Computed values

compound, symmetry, case, theory, single-atom nitrogen binding energy in the host [eV], volume occupied by a single inserted N atom [Å³], change in total magnetization of the cell upon insertion of one N atom [μ_B]
PdY5Ge2, Cmcm, N(i) center, r2SCAN meta-GGA, 3.52, -7.4, 0.00
Hf5PdGe2, Cmcm, interstitial N, r2SCAN meta-GGA, 4.09, -2.4, 0.00
Zr25Pd3Ge12, P-31m, interstitial N, r2SCAN meta-GGA, 4.33, -3.4, 0.00